clean (100) surface of TiN, reaction Ru(EtCp)2 → C14H17Ru* + H* (by C-H scission, on the surface's metal atoms; Ru(EtCp)2 = bis(ethylcyclopentadienyl)ruthenium) at a full inhibitor layer of butylsilane (bound by SiH3(nBu) → SiC4H11* + ½ H2; 5.6 per nm²), 1.78 nm² cell, gas at 10 Pa
functional: transition-state theory on rev-vdW-DF2//r2SCAN+rVV10
remark: not checked against measurements; a structure isn't fully relaxed; from a constrained structure, not a true saddle; the inhibitors move aside, over an unknown barrier; with estimated vibrations
Arrhenius activation energy at 250 °C, relative to the adsorbed state: 6.62 eV
log10 of the rate constant from the adsorbed state in s⁻¹ at 250 °C: -50.2
log10 of the reaction probability at 250 °C: -65.5

bare Cu(111), reaction [C4H7O2]* + Hf(NMe2)4 → NMe2* + [C4H7O2]Hf(NMe2)3* (Hf(NMe2)4 = tetrakis(dimethylamido)hafnium) at a full inhibitor layer of butanoic acid (bound by nPrCOOH → C4H7O2* + ½ H2; 6.1 per nm²), less one molecule per cell,, 1.48 nm² cell
functional: r2SCAN+rVV10
remark: not checked against measurements; a product has no bond to the surface, and might desorb
reaction energy from the separated reactants to the adsorbed products: -0.86 eV